Relaxed structures from a DFT study of Si2Cl6 adsorbed on Si/Ti-terminated C54-TiSi2(131) (axes a < b < c)

They can include metastable forms and reference structures, such as a clean host or a free molecule. Learned potentials proposed many of the starting structures, and made any amorphous part.

A slab (Cl6Si50Ti24), relaxed in rev-vdW-DF2 with the first 36 atoms held:
80
Lattice="11.2998 0 0 -0.3276 9.7828 0 0 0 27.5" pbc="T T F"
Ti 2.534 0.134 6.02
Si -0.004 1.211 6
Si 8.731 2.317 6.04
Ti 6.192 3.394 6.02
Si 3.653 4.472 6
Si 1.088 5.578 6.04
Ti 9.849 6.655 6.02
Si 7.311 7.733 6
Si 4.746 8.839 6.04
Si 6.667 0.95 6.575
Si 4.103 2.057 6.615
Ti 1.564 3.134 6.595
Si 10.325 4.211 6.575
Si 7.76 5.317 6.615
Ti 5.221 6.395 6.595
Si 2.682 7.472 6.575
Si 0.117 8.578 6.615
Ti 8.879 9.656 6.595
Si 4.083 0.167 8.302
Si 1.518 1.274 8.342
Ti 10.279 2.351 8.322
Si 7.74 3.428 8.302
Si 5.175 4.535 8.342
Ti 2.636 5.612 8.322
Si 0.098 6.689 8.302
Si 8.832 7.796 8.342
Ti 6.294 8.873 8.322
Si 8.189 1.013 8.918
Ti 5.651 2.09 8.898
Si 3.112 3.168 8.878
Si 0.547 4.274 8.918
Ti 9.308 5.351 8.898
Si 6.769 6.428 8.878
Si 4.204 7.535 8.918
Ti 1.666 8.612 8.898
Si 10.427 9.69 8.878
Si 0.516 2.39 10.629
Si 4.175 5.649 10.628
Si 7.834 8.912 10.624
Si 5.606 0.261 10.689
Ti 3.048 1.331 10.688
Si 9.261 3.522 10.683
Ti 6.706 4.593 10.682
Si 1.619 6.786 10.684
Ti 10.362 7.854 10.687
Ti 9.735 1.04 11.188
Si 7.231 2.149 11.185
Ti 2.084 4.305 11.195
Si 10.887 5.412 11.178
Ti 5.756 7.559 11.191
Si 3.248 8.672 11.184
Si 0.956 0.002 11.288
Si 4.62 3.253 11.281
Si 8.268 6.523 11.285
Ti 7.139 0.285 12.891
Ti 10.792 3.552 12.889
Si 8.341 4.545 12.908
Ti 3.15 6.808 12.891
Si 0.705 7.813 12.921
Si 4.686 1.295 12.951
Si 1.978 2.468 12.962
Si 5.643 5.738 12.967
Si 9.287 9 12.969
Si 3.6 4.326 13.432
Ti 9.874 6.528 13.444
Ti 2.561 0.015 13.484
Si 11.235 1.063 13.476
Si 8.77 2.095 13.502
Ti 6.21 3.272 13.478
Si 1.105 5.38 13.518
Si 7.282 7.58 13.504
Si 4.783 8.613 13.47
Cl 6.128 3.686 16.052
Cl 2.362 9.717 16.099
Cl 6.572 0.354 16.61
Cl 2.139 3.246 16.697
Si 3.224 1.621 17.246
Si 5.565 2.016 17.209
Cl 6.112 2.544 19.113
Cl 2.767 1.061 19.166

A slab (Cl6Si50Ti24), relaxed in rev-vdW-DF2 with the first 36 atoms held:
80
Lattice="11.2998 0 0 -0.3276 9.7828 0 0 0 27.5" pbc="T T F"
Ti 2.534 0.134 6.02
Si -0.004 1.211 6
Si 8.731 2.317 6.04
Ti 6.192 3.394 6.02
Si 3.653 4.472 6
Si 1.088 5.578 6.04
Ti 9.849 6.655 6.02
Si 7.311 7.733 6
Si 4.746 8.839 6.04
Si 6.667 0.95 6.575
Si 4.103 2.057 6.615
Ti 1.564 3.134 6.595
Si 10.325 4.211 6.575
Si 7.76 5.317 6.615
Ti 5.221 6.395 6.595
Si 2.682 7.472 6.575
Si 0.117 8.578 6.615
Ti 8.879 9.656 6.595
Si 4.083 0.167 8.302
Si 1.518 1.274 8.342
Ti 10.279 2.351 8.322
Si 7.74 3.428 8.302
Si 5.175 4.535 8.342
Ti 2.636 5.612 8.322
Si 0.098 6.689 8.302
Si 8.832 7.796 8.342
Ti 6.294 8.873 8.322
Si 8.189 1.013 8.918
Ti 5.651 2.09 8.898
Si 3.112 3.168 8.878
Si 0.547 4.274 8.918
Ti 9.308 5.351 8.898
Si 6.769 6.428 8.878
Si 4.204 7.535 8.918
Ti 1.666 8.612 8.898
Si 10.427 9.69 8.878
Si 0.516 2.39 10.629
Si 4.175 5.649 10.628
Si 7.834 8.912 10.624
Si 5.605 0.261 10.689
Ti 3.047 1.331 10.688
Si 9.261 3.522 10.683
Ti 6.705 4.594 10.682
Si 1.618 6.786 10.685
Ti 10.361 7.854 10.687
Ti 9.734 1.04 11.189
Si 7.231 2.149 11.184
Ti 2.084 4.305 11.195
Si 10.887 5.412 11.178
Ti 5.755 7.559 11.191
Si 3.247 8.672 11.184
Si 0.955 0.002 11.288
Si 4.619 3.253 11.281
Si 8.268 6.523 11.285
Ti 7.138 0.285 12.891
Si 4.686 1.294 12.948
Ti 10.791 3.552 12.889
Si 8.34 4.545 12.91
Ti 3.149 6.808 12.891
Si 0.705 7.814 12.922
Si 1.977 2.469 12.962
Si 5.642 5.738 12.968
Si 9.286 9 12.97
Si 3.6 4.325 13.432
Ti 9.873 6.528 13.444
Ti 2.561 0.015 13.484
Si 11.234 1.064 13.476
Si 8.769 2.096 13.502
Ti 6.208 3.272 13.477
Si 1.105 5.38 13.517
Si 7.281 7.58 13.503
Si 4.782 8.612 13.472
Cl 6.128 3.683 16.05
Cl 2.357 9.723 16.099
Cl 6.554 0.354 16.628
Cl 2.124 3.253 16.696
Si 3.209 1.628 17.246
Si 5.551 2.023 17.216
Cl 6.094 2.559 19.118
Cl 2.748 1.068 19.164

A slab (Cl6Si50Ti24), relaxed in rev-vdW-DF2 with the first 36 atoms held:
80
Lattice="11.2998 0 0 -0.3276 9.7828 0 0 0 27.5" pbc="T T F"
Ti 2.534 0.134 6.02
Si -0.004 1.211 6
Si 8.731 2.317 6.04
Ti 6.192 3.394 6.02
Si 3.653 4.472 6
Si 1.088 5.578 6.04
Ti 9.849 6.655 6.02
Si 7.311 7.733 6
Si 4.746 8.839 6.04
Si 6.667 0.95 6.575
Si 4.103 2.057 6.615
Ti 1.564 3.134 6.595
Si 10.325 4.211 6.575
Si 7.76 5.317 6.615
Ti 5.221 6.395 6.595
Si 2.682 7.472 6.575
Si 0.117 8.578 6.615
Ti 8.879 9.656 6.595
Si 4.083 0.167 8.302
Si 1.518 1.274 8.342
Ti 10.279 2.351 8.322
Si 7.74 3.428 8.302
Si 5.175 4.535 8.342
Ti 2.636 5.612 8.322
Si 0.098 6.689 8.302
Si 8.832 7.796 8.342
Ti 6.294 8.873 8.322
Si 8.189 1.013 8.918
Ti 5.651 2.09 8.898
Si 3.112 3.168 8.878
Si 0.547 4.274 8.918
Ti 9.308 5.351 8.898
Si 6.769 6.428 8.878
Si 4.204 7.535 8.918
Ti 1.666 8.612 8.898
Si 10.427 9.69 8.878
Si 0.515 2.388 10.627
Si 4.172 5.651 10.627
Si 7.83 8.912 10.625
Si 5.601 0.263 10.683
Ti 3.046 1.332 10.688
Si 9.259 3.515 10.681
Ti 6.705 4.593 10.675
Si 1.614 6.782 10.683
Ti 10.36 7.854 10.682
Ti 9.734 1.033 11.212
Si 7.226 2.153 11.188
Ti 2.092 4.298 11.194
Si 10.883 5.409 11.183
Ti 5.742 7.568 11.187
Si 3.244 8.67 11.177
Si 0.952 0 11.285
Si 4.617 3.263 11.298
Si 8.27 6.522 11.287
Ti 7.135 0.282 12.886
Si 4.69 1.29 12.918
Ti 10.793 3.538 12.893
Si 8.342 4.547 12.89
Ti 3.147 6.811 12.888
Si 0.69 7.808 12.916
Si 1.98 2.474 12.977
Si 5.63 5.738 12.957
Si 9.288 8.976 12.985
Ti 2.56 0.002 13.445
Si -0.027 1.041 13.489
Si 8.749 2.107 13.495
Ti 6.226 3.274 13.495
Si 3.606 4.328 13.494
Si 1.116 5.371 13.472
Ti 9.869 6.506 13.496
Si 7.24 7.579 13.47
Si 4.774 8.624 13.523
Cl 6.215 3.988 16.014
Cl 9.439 6.474 16.108
Cl -0.038 3.61 16.552
Cl 8.147 1.441 17.204
Si 9.712 4.718 17.251
Si 7.718 3.422 17.383
Cl 10.14 5.397 19.136
Cl 6.872 3.792 19.211

A slab (Cl6Si50Ti24), relaxed in rev-vdW-DF2 with the first 36 atoms held:
80
Lattice="11.2998 0 0 -0.3276 9.7828 0 0 0 27.5" pbc="T T F"
Ti 2.534 0.134 6.02
Si -0.004 1.211 6
Si 8.731 2.317 6.04
Ti 6.192 3.394 6.02
Si 3.653 4.472 6
Si 1.088 5.578 6.04
Ti 9.849 6.655 6.02
Si 7.311 7.733 6
Si 4.746 8.839 6.04
Si 6.667 0.95 6.575
Si 4.103 2.057 6.615
Ti 1.564 3.134 6.595
Si 10.325 4.211 6.575
Si 7.76 5.317 6.615
Ti 5.221 6.395 6.595
Si 2.682 7.472 6.575
Si 0.117 8.578 6.615
Ti 8.879 9.656 6.595
Si 4.083 0.167 8.302
Si 1.518 1.274 8.342
Ti 10.279 2.351 8.322
Si 7.74 3.428 8.302
Si 5.175 4.535 8.342
Ti 2.636 5.612 8.322
Si 0.098 6.689 8.302
Si 8.832 7.796 8.342
Ti 6.294 8.873 8.322
Si 8.189 1.013 8.918
Ti 5.651 2.09 8.898
Si 3.112 3.168 8.878
Si 0.547 4.274 8.918
Ti 9.308 5.351 8.898
Si 6.769 6.428 8.878
Si 4.204 7.535 8.918
Ti 1.666 8.612 8.898
Si 10.427 9.69 8.878
Si 0.516 2.389 10.627
Si 4.178 5.65 10.625
Si 7.835 8.909 10.621
Si 5.605 0.261 10.685
Ti 3.048 1.332 10.683
Si 9.26 3.523 10.686
Ti 6.707 4.595 10.68
Si 1.618 6.784 10.683
Ti 10.363 7.85 10.684
Ti 9.735 1.039 11.198
Si 7.23 2.152 11.191
Ti 2.088 4.306 11.189
Si 10.887 5.406 11.179
Ti 5.754 7.562 11.192
Si 3.247 8.674 11.187
Si 0.957 0.001 11.295
Si 4.622 3.253 11.278
Si 8.271 6.52 11.289
Ti 7.137 0.278 12.883
Si 4.686 1.29 12.937
Si 1.955 2.477 12.948
Ti 10.789 3.548 12.893
Si 8.336 4.544 12.934
Ti 3.149 6.8 12.885
Si 0.706 7.806 12.905
Si 5.638 5.743 12.959
Si 9.281 8.986 12.964
Si 3.61 4.301 13.433
Ti 9.877 6.523 13.447
Ti 2.557 0.015 13.494
Si 11.244 1.054 13.487
Si 8.757 2.097 13.504
Ti 6.195 3.271 13.483
Si 1.118 5.362 13.528
Si 7.273 7.579 13.512
Si 4.762 8.623 13.471
Cl 2.424 0.559 16.065
Cl 6.422 3.573 16.074
Cl 5.335 9.466 16.829
Cl 3.254 4.421 17.015
Si 4.102 0.896 17.303
Si 4.806 3.155 17.359
Cl 3.402 0.479 19.185
Cl 5.591 3.478 19.226

A slab (Cl6Si50Ti24), relaxed in rev-vdW-DF2 with the first 36 atoms held:
80
Lattice="11.2998 0 0 -0.3276 9.7828 0 0 0 27.5" pbc="T T F"
Ti 2.534 0.134 6.02
Si -0.004 1.211 6
Si 8.731 2.317 6.04
Ti 6.192 3.394 6.02
Si 3.653 4.472 6
Si 1.088 5.578 6.04
Ti 9.849 6.655 6.02
Si 7.311 7.733 6
Si 4.746 8.839 6.04
Si 6.667 0.95 6.575
Si 4.103 2.057 6.615
Ti 1.564 3.134 6.595
Si 10.325 4.211 6.575
Si 7.76 5.317 6.615
Ti 5.221 6.395 6.595
Si 2.682 7.472 6.575
Si 0.117 8.578 6.615
Ti 8.879 9.656 6.595
Si 4.083 0.167 8.302
Si 1.518 1.274 8.342
Ti 10.279 2.351 8.322
Si 7.74 3.428 8.302
Si 5.175 4.535 8.342
Ti 2.636 5.612 8.322
Si 0.098 6.689 8.302
Si 8.832 7.796 8.342
Ti 6.294 8.873 8.322
Si 8.189 1.013 8.918
Ti 5.651 2.09 8.898
Si 3.112 3.168 8.878
Si 0.547 4.274 8.918
Ti 9.308 5.351 8.898
Si 6.769 6.428 8.878
Si 4.204 7.535 8.918
Ti 1.666 8.612 8.898
Si 10.427 9.69 8.878
Si 0.515 2.388 10.627
Si 4.172 5.651 10.627
Si 7.83 8.912 10.625
Si 5.601 0.263 10.683
Ti 3.046 1.332 10.688
Si 9.259 3.515 10.681
Ti 6.705 4.593 10.675
Si 1.614 6.782 10.683
Ti 10.359 7.854 10.682
Ti 9.734 1.033 11.212
Si 7.226 2.153 11.188
Ti 2.092 4.298 11.194
Si 10.883 5.409 11.184
Ti 5.742 7.568 11.187
Si 3.243 8.67 11.177
Si 0.952 0 11.286
Si 4.617 3.263 11.298
Si 8.27 6.522 11.287
Ti 7.135 0.282 12.886
Si 4.69 1.29 12.918
Ti 10.793 3.538 12.893
Si 8.342 4.547 12.89
Ti 3.147 6.811 12.888
Si 0.69 7.808 12.916
Si 1.979 2.474 12.977
Si 5.63 5.739 12.957
Si 9.288 8.976 12.985
Ti 2.56 0.002 13.445
Si -0.027 1.041 13.489
Si 8.749 2.108 13.495
Ti 6.225 3.274 13.495
Si 3.606 4.328 13.494
Si 1.116 5.371 13.472
Ti 9.869 6.506 13.496
Si 7.24 7.579 13.47
Si 4.774 8.624 13.523
Cl 6.216 3.99 16.014
Cl 9.439 6.476 16.108
Cl -0.038 3.614 16.555
Cl 8.148 1.443 17.205
Si 9.711 4.722 17.253
Si 7.718 3.425 17.384
Cl 10.138 5.402 19.138
Cl 6.87 3.793 19.212
